DFT results

Q: What does r2SCAN molecular dynamics give for the recoil ejection of SiF from the surface of Si0.5Ge0.5(100)-(2×1), with one H on each dimer atom, then modified (H replaced by F: 0.8 per nm²) (kick along the outward normal to the group SiF as a whole, which has 2 Si-Si and 1 Si-Ge bonds to the surface and whose Si lies 1.57 Å below the highest atom, 1.22 nm² cell at 0 K, one trajectory after a recoil of 8.598 eV)?
A: The restoring force on SiF at 8.8 fs is 3.39 eV/Å, the restoring force on SiF at 19.3 fs is 4.47 eV/Å, the restoring force on SiF at 29.8 fs is 2.64 eV/Å, the restoring force on SiF at 44.8 fs is 1.17 eV/Å, the restoring force on SiF at 59.8 fs is 1.11 eV/Å and the restoring force on SiF at 77.8 fs is 0.95 eV/Å.